Computed values

formula, symmetry, functional, calculated smallest direct gap [eV]
rhombohedral Li₂NbSbO₆, "R3, no. 146", LDA, 3.103